Calculated properties

- gaseous Cr(CO)4(PMe3), name: tetracarbonyl(trimethylphosphine)chromium: ωB97M-V//ωB97X-D3(BJ) Cr 3d character of the vertically ionized orbital 74 %, O 2p character of the vertically ionized orbital 14 %, C 2p character of the vertically ionized orbital 10 %, RMS radius of the orbital vacated by vertical ionization 1.6 Å
- gaseous Cr(CO)5(CNMe), name: pentacarbonyl(methyl isocyanide)chromium: ωB97M-V//ωB97X-D3(BJ) Cr 3d character of the vertically ionized orbital 68 %, O 2p character of the vertically ionized orbital 15 %, C 2p character of the vertically ionized orbital 11 %, N 2p character of the vertically ionized orbital 4 %, RMS radius of the orbital vacated by vertical ionization 1.8 Å